According to PET-OMat-S (machine-learned potential), SrInBi [P3m1] has an arithmetic mean of the Voigt and Reuss shear moduli of 10.24 GPa, a VRH Young's modulus of 26.94 GPa, a C11 of 45.71 GPa, a C12 of 16.21 GPa, a C13 of 20.87 GPa and a C33 of 23.53 GPa.
At the GGA-PBEsol level, LaIr2In2 [I4/mmm] shows an arithmetic mean of the Voigt and Reuss shear moduli of 9.51 GPa, a VRH Young's modulus of 27.75 GPa and an isotropic Poisson ratio (VRH) of 0.460.
At the SevenNet-0 (machine-learned potential) level, Nb2CrMo3 [R-3m] shows an arithmetic mean of the Voigt and Reuss shear moduli of 28.81 GPa, a VRH Young's modulus of 81.92 GPa, a max. Γ phonon freq. (computed cell) of 267.8 1/cm, an energy of mixing ΔE_mix (reference states: NbCr2 and NbMo2, both in space group Fd-3m) of 8.972 meV per atom, an isotropic Poisson ratio (VRH) of 0.422 and a longitudinal sound velocity vl (polycrystalline) of 4.894 km/s.
According to SevenNet-l3i5 (machine-learned potential), SrSnSb2O8 [C2/m] has an arithmetic mean of the Voigt and Reuss shear moduli of 23.47 GPa, a VRH Young's modulus of 57.87 GPa, an isotropic Poisson ratio (VRH) of 0.233, a longitudinal sound velocity vl (polycrystalline) of 3.721 km/s, a transverse elastic wave velocity in the polycrystal of 2.196 km/s and an elastic Debye temperature θD of 285.0 K.
At the PET-OMat-S (machine-learned potential) level, RbScTe2 [R-3m] shows an arithmetic mean of the Voigt and Reuss shear moduli of 17.58 GPa, a VRH Young's modulus of 43.89 GPa, a C11 of 53.36 GPa, a C12 of 14.62 GPa, a C13 of 18.06 GPa and a C33 of 53.47 GPa.
At the PET-OMAD-S (machine-learned potential) level, Ag2CuAuGa8 [I4/mmm] shows an arithmetic mean of the Voigt and Reuss shear moduli of 13.33 GPa, a VRH Young's modulus of 37.79 GPa, a max. Γ phonon freq. (computed cell) of 209.4 1/cm, an energy of mixing ΔE_mix (reference states: AgCuGa4 and AgAuGa4, both in space group P4/mmm) of -0.295 meV per atom, an isotropic Poisson ratio (VRH) of 0.418 and a longitudinal sound velocity vl (polycrystalline) of 3.450 km/s.
According to MACE-MPA-0+D3(BJ) (machine-learned potential), AgBGeO4 [I-4] has an arithmetic mean of the Voigt and Reuss shear moduli of 32.00 GPa, a VRH Young's modulus of 87.87 GPa, a C11 of 182.7 GPa, a C12 of 84.28 GPa, a C13 of 94.14 GPa and a C33 of 135.7 GPa.
According to PET-OMat-S (machine-learned potential), Ba4Cd [I4/m] has an arithmetic mean of the Voigt and Reuss shear moduli of 6.39 GPa, a VRH Young's modulus of 16.06 GPa, a C11 of 16.76 GPa, a C12 of 9.48 GPa, a C13 of 5.57 GPa and a C33 of 24.99 GPa.